| Compound | Case | Functional | Remark | C_Q (e²qQ/h) of ¹¹⁵In [MHz] | η (EFG) |
|---|---|---|---|---|---|
| a-InGaZnO4 (cooling rate 3 K/ps) | In atom (bonded to 5 O; 3.17 Å from the defect) at interstitial H (charge -1; as a hydroxyl; nearest metals Ga at 2.3 Å, Ga at 2.5 Å, In at 2.7 Å, In at 2.9 Å and Ga at 2.9 Å) | r²SCAN | such values missed their lab check, which had only other elements; a learned potential made the glass; it may ionize in a larger cell; metals trap two of the electrons, and in HSE06 such forms are almost never as stable as charge +1; includes a lasting rearrangement of the glass | 333 | 0.66 |